DFT results

Ag8CoSn3Te4S8 [Fmm2], (011) surface by r2SCAN meta-GGA → surface formation energy 0.3 J/m2
(10-11) silver tantalate surface [R-3c] by r2SCAN meta-GGA (remark: may be polar) → surface formation energy 1.4 J/m2